{"formula": "methyl-functionalized amorphous SiO₂ (model of SiOCH) with 2.8 Si-CH₃/nm² and 1.4 OH/nm²", "case": "reaction O-[C3H9Si]* + Si2Cl6 → O-Si(SiCl3)Cl2* + [C3H9Si]Cl at a full inhibitor layer of (dimethylamino)trimethylsilane (bound by SiMe3(NMe2) + H* → SiC3H9* + C2H7N; 0.7 per nm²), slab cell with a surface area of 1.45 nm²", "xc": "r2SCAN+rVV10", "remark": "an unconfirmed saddle; one patch of a glass that a learned potential made; the slab may have a lower form", "reacting Si-Cl distance at the transition state (shorter of two) [Å]": 2.27, "longer of the two Si-Cl distances involved in the reaction at the transition state [Å]": 2.80, "reacting Si-O distance at the transition state (shorter of two) [Å]": 1.80, "longer of the two Si-O distances involved in the reaction at the transition state [Å]": 2.07}
{"formula": "native oxide of tungsten, modeled as amorphous WO₃ with 4.1 OH per nm²", "case": "reaction O-[C3H9Si]* + HfCl4 → O-HfCl3* + [C3H9Si]Cl at a full inhibitor layer of (dimethylamino)trimethylsilane (bound by SiMe3(NMe2) + H* → SiC3H9* + C2H7N; 2.7 per nm²), less one molecule per cell,, slab cell with a surface area of 1.46 nm²", "xc": "r2SCAN+rVV10", "remark": "one patch of a glass that a learned potential made", "r‡(Si–Cl) for the reacting atoms [Å]": 2.76, "r‡(Hf–O) for the reacting atoms [Å]": 2.58, "r‡(Si–O) for the reacting atoms [Å]": 2.29, "r‡(Hf–Cl) for the reacting atoms [Å]": 2.41}
{"formula": "disordered RuO₂ layer on Ru(0001), with 3.8 OH per nm² (a model of ruthenium's native oxide)", "case": "reaction O-[C3H9Si]* + HfCl4 → O-HfCl3* + [C3H9Si]Cl at a full inhibitor layer of (dimethylamino)trimethylsilane (bound by SiMe3(NMe2) + H* → SiC3H9* + C2H7N; 2.5 per nm²), slab cell with a surface area of 1.57 nm²", "xc": "r2SCAN+rVV10", "remark": "one patch of a glass that a learned potential made", "r‡(Si–Cl) for the reacting atoms [Å]": 2.38, "r‡(Hf–O) for the reacting atoms [Å]": 2.14, "r‡(Si–O) for the reacting atoms [Å]": 2.10, "r‡(Hf–Cl) for the reacting atoms [Å]": 2.57}
{"formula": "amorphous Si₃N₄ with 4.3 NH₂ and 4.3 NH per 100 Å² of surface", "case": "reaction N-[C2H6ClSi]* + HfCl4 → N-HfCl3* + [C2H6ClSi]Cl at a full inhibitor layer of dichlorodimethylsilane (bound by SiMe2Cl2 + H* → SiC2H6Cl* + HCl; 2.6 per nm²), slab cell with a surface area of 1.16 nm²", "xc": "r2SCAN+rVV10", "remark": "one patch of a glass that a learned potential made; the slab has a lower form", "r‡(Si–Cl) for the reacting atoms [Å]": 2.25, "r‡(Hf–N) for the reacting atoms [Å]": 2.15, "r‡(Si–N) for the reacting atoms [Å]": 2.52, "r‡(Hf–Cl) for the reacting atoms [Å]": 2.52}
{"formula": "amorphous Ta2O5 with 4.7 OH per nm²", "case": "reaction O-[C3H9Si]* + MoCl5 → O-MoCl4* + [C3H9Si]Cl at a full inhibitor layer of (dimethylamino)trimethylsilane (bound by SiMe3(NMe2) + H* → SiC3H9* + C2H7N; 3.9 per nm²), less one molecule per cell,, 1.27 nm² cell", "xc": "r2SCAN+rVV10", "remark": "one patch of a glass that a learned potential made; the slab has a lower form", "r‡(Si–Cl) for the reacting atoms [Å]": 2.32, "r‡(Mo–O) for the reacting atoms [Å]": 3.51, "r‡(Si–O) for the reacting atoms [Å]": 2.42, "r‡(Mo–Cl) for the reacting atoms [Å]": 2.45}
{"formula": "OH-terminated amorphous Al₂O₃ (7.2 OH nm⁻²)", "case": "reaction O-[C3H9Si]* + MoO2Cl2 → O-MoO2Cl* + [C3H9Si]Cl at a full inhibitor layer of chlorotrimethylsilane (bound by SiMe3Cl + H* → SiC3H9* + HCl; 2.7 per nm²), less one molecule per cell,, slab cell with a surface area of 1.11 nm²", "xc": "r2SCAN+rVV10", "remark": "one patch of a glass that a learned potential made; the slab has a lower form", "r‡(Si–Cl) for the reacting atoms [Å]": 2.40, "r‡(Mo–O) for the reacting atoms [Å]": 1.96, "r‡(Si–O) for the reacting atoms [Å]": 2.07, "r‡(Mo–Cl) for the reacting atoms [Å]": 2.53}